[r2SCAN] N2 Nb1 Zr1 (R-3m, rhombohedral), (10-14) facet: surface energy σ = 1.38 J/m^2
[r2SCAN] HfZrO4 (P-4m2), (201) surface: surface energy σ = 1.43 J/m^2
[r2SCAN] Be5 C1 N2 (R-3m, rhombohedral), (0001) facet: surface energy σ = 0.96 J/m^2
[r2SCAN] scheelite-type LuVO4 (I41/a, tetragonal), (112) facet: surface energy σ = 1.06 J/m^2
[r2SCAN] Co5Si3 (I4/mcm), (101) surface: surface energy σ = 1.69 J/m^2
[r2SCAN+rVV10] Sr2HfS4 (P21/c), (100) surface: surface energy σ = 0.54 J/m^2
[r2SCAN] B2 Mg2 Ni1 Rh5 (P4/mbm, tetragonal), (311) facet: surface energy σ = 2.13 J/m^2
[r2SCAN] K8Pb2O7(O2) (P1), (001) surface (remark: may be polar): surface energy σ = 0.50 J/m^2
[r2SCAN] Pt1 Sc1 Zn2 (Fm-3m, cubic), (221) facet: surface energy σ = 1.57 J/m^2
[r2SCAN] N2 Na1 Sb1 (I-42d, tetragonal), (112) facet (remark: may be polar): surface energy σ = 1.61 J/m^2
[r2SCAN] Mg2TiNbO5N (P1), (121) surface: surface energy σ = 1.33 J/m^2
[r2SCAN+rVV10] chalcopyrite CdSnAs2, (312) facet: surface energy σ = 0.79 J/m^2